Crystal & Symmetry & Case & Functional & Remark & Result \\
\hline
HfO2 & Pca21 & Sc on Hf's site next to Si on Hf's site, charge -2, spin 1/2, about C1 symmetry, nucleus: Hf with 7 O at 2.09 to 2.23 Å, 3.32 Å from the atom with the most spin & r2SCAN on HSE06 geometries & the electron may be partly the host's own & net spin on the atom (in its Voronoi cell) 0.005 electrons \\
4H-SiC & - & nearest-neighbor Mg_Si–Sc_Si pair, 4H polytype, charge -1, spin 1, on the hexagonal site of Si and the quasi-cubic site of Si, about C1 symmetry, nucleus: Si with 4 C at 1.80 to 1.89 Å, 1.8 Å from the atom with the most spin & PBEsol on HSE06 geometries & the ground state is unsure & net spin on the atom (in its Voronoi cell) 0.010 electrons \\
α-quartz SiO2 & P3221 & Sn on Si's site next to Sn on Si's site, charge -1, spin 1/2, about C1 symmetry, nucleus: Si with 4 O at 1.59 to 1.62 Å, 4.89 Å from the atom with the most spin & r2SCAN on HSE06 geometries & a lower, rearranged state exists & net spin on the atom (in its Voronoi cell) 0.006 electrons \\
Ge & - & Fe_i, at the measured lattice, charge +1, spin 3/2, about C3v symmetry, nucleus: Ge with 4 Ge at 2.43 to 2.49 Å and 1 Fe at 2.57 Å, 2.57 Å from the atom with the most spin & DFT-HSE06 & - & net spin on the atom (in its Voronoi cell) -0.004 electrons; net s spin on the atom (in its PAW sphere) -0.001 electrons; net p spin on the atom (in its PAW sphere) -0.005 electrons; net d spin on the atom (in its PAW sphere) 0.003 electrons \\
ordered Hf0.5Zr0.5O2 & No. 7 & nearest-neighbor Si_Hf–W_Hf pair, polar orthorhombic phase, Hf and Zr in alternate (001) planes, charge -1, spin 3/2, about C1 symmetry, nucleus: Hf with 7 O at 2.04 to 2.31 Å, 3.44 Å from the atom with the most spin & PBEsol on HSE06 geometries & - & net spin on the atom (in its Voronoi cell) 0.013 electrons \\
m-ZrO2 & - & nearest-neighbor Mg_Zr–V_O pair, charge -1, spin 1/2, on the O site with 3 Zr at a mean 2.09 Å, about C1 symmetry, nucleus: Zr with 6 O at 2.05 to 2.26 Å, 3.43 Å from the atom with the most spin & r2SCAN on HSE06 geometries & - & net spin on the atom (in its Voronoi cell) 0.257 electrons \\
alpha-Al2O3 & R-3c & Mn on Al's site, charge +1, spin 3/2, about C3 symmetry, nucleus: O with 3 Al at 1.88 to 2.02 Å and 1 Mn at 1.92 Å, 1.92 Å from the atom with the most spin, mean of 3 alike & r2SCAN on HSE06 geometries & - & net spin on the atom (in its Voronoi cell) 0.001 electrons \\
zircon-type HfSiO4 & - & nearest-neighbor B_Si–V_O pair, charge 0, spin 1/2, about Cs symmetry, nucleus: Si with 4 O at 1.62 to 1.64 Å, 2.95 Å from the atom with the most spin & DD-PBE0 on HSE06 geometries & - & net spin on the atom (in its Voronoi cell) 0.008 electrons \\
zinc-blende Si0.5Ge0.5 & - & nearest-neighbor Sn_Ge–V_Si pair, an ordered alloy, charge 0, spin 1, about C3v symmetry, nucleus: Si with 4 Ge at 2.39 to 2.41 Å, 2.4 Å from the atom with the most spin, mean of 6 alike & DFT-HSE06 & the ground state is unsure; probably depends on the cell's size & net spin on the atom (in its Voronoi cell) 0.040 electrons; net s spin on the atom (in its PAW sphere) 0.001 electrons; net p spin on the atom (in its PAW sphere) 0.013 electrons; net d spin on the atom (in its PAW sphere) 0.002 electrons \\
Si & - & Mg_i, charge +1, spin 1/2, about Td symmetry, nucleus: Si with 4 Si at 2.34 to 2.44 Å and 1 Mg at 2.50 Å, 2.5 Å from the atom with the most spin, mean of 4 alike & r2SCAN on HSE06 geometries & probably depends on the cell's size; sensitive to the k-mesh & net spin on the atom (in its Voronoi cell) 0.015 electrons \\
sinoite (Si2N2O) & - & vanadium at the Si position, charge 0, spin 1/2, about C1 symmetry, nucleus: N with 2 Si at 1.71 to 1.72 Å and 1 V at 1.84 Å, 1.84 Å from the atom with the most spin & r2SCAN on HSE06 geometries & - & net spin on the atom (in its Voronoi cell) -0.002 electrons \\
zinc-blende GaAs & F-43m & Sn on As's site, charge 0, spin 1/2, about C1 symmetry, nucleus: As with 4 Ga at 2.45 to 2.47 Å, 3.99 Å from the atom with the most spin & DFT-HSE06 & probably depends on the cell's size; sensitive to the k-mesh & net spin on the atom (in its Voronoi cell) 0.044 electrons; net s spin on the atom (in its PAW sphere) 0.001 electrons; net p spin on the atom (in its PAW sphere) 0.026 electrons \\